DFT results

crystal & symmetry & case & theory & remark & result \\
\hline
Hf₂Ru intermetallic & P3̄m1, No. 164 & - & PBEsol+SOC & - & density of states within about 0.2 eV of the Fermi energy 1.199 states/eV per atom \\
InAl₂P₂Bi & I4̄m2, No. 119 & - & r2SCAN meta-GGA & - & enthalpy of formation -0.30 eV atom⁻¹ \\
PdCuZn₂ intermetallic & Pmmn, No. 59 & - & r2SCAN meta-GGA & - & volume 13.3 Å^3/atom \\
Ta₃Cr intermetallic & Immm, No. 71 & on the lattice of V3Cr & HISS & doubtful: it relaxed to a cell whose proportions differ from the given one's by over 8% & density of states within about 0.2 eV of the Fermi energy 0.417 states/eV per atom; Fermi velocity averaged over the Fermi surface 6.857 10⁵ m/s \\
GeO2 & Ima2 & +2% uniaxial strain along [100], other dimensions held & r²SCAN+SOC & - & elastic strain energy 2.721 meV per atom; σ (uniaxial, tension positive) 2.294 GPa \\
AlGa₂AsP₄ & Amm2, No. 38 & - & DFT (PBEsol) & - & incompressibility 49 GPa \\
Mo₃Al₅ intermetallic & Cmmm, No. 65 & on the lattice of Ta3Al5 & r2SCAN meta-GGA & - & electrical resistivity at 300 K 65.9 μΩ-cm \\
SrGaAlTe₄ (strontium gallium aluminum telluride) & P4/nbm, No. 125 & - & DFT (PBEsol) & - & softest optical mode frequency at q = 0 (negative if unstable) 39.38 cm⁻¹ \\
CdSiPBi & I2₁2₁2₁, No. 24 & +2.4% uniaxial strain along [010] & DFT (PBEsol) & - & calculated band gap Eg 0.00 eV \\
MgGa₂SnN₄ (magnesium gallium tin nitride) & Pmm2, No. 25 & - & r2SCAN meta-GGA & - & electron band mass 0.15 mₑ \\
Zn₂SSe & P4̄m2, No. 115 & - & Stillinger-Weber (force field) & - & volume 21.3 Å^3/atom \\
Ti₆HfNb₂In₃ intermetallic & Cmmm, No. 65 & - & optB86b-vdW & doubtful: it includes the strain energy of another functional's geometry & Ti₂NbIn–Ti₂HfIn mixing energy (P4/mmm endmembers as reference) 7.39 meV per atom \\